First-principles data

| crystal | theory | Ga-Si distance (new bond, first product) [Å] | MBO of the newly formed Ga–Si bond in product 1 | q_Ga (Hirshfeld, product 1) [e] | newly formed H–C bond distance in product 2 [Å] | second-product Mayer bond order for the newly created H–C bond |
|---|---|---|---|---|---|---|
| reaction of Ga(C$_2$H$_5$)$_3$ with SiH$_4$ to form Ga(C$_2$H$_5$)$_2$(SiH$_3$) and C$_2$H$_6$ in the gas phase | ωB97X-D3(BJ) | 2.41 | 0.94 | 0.42 | 1.10 | 0.98 |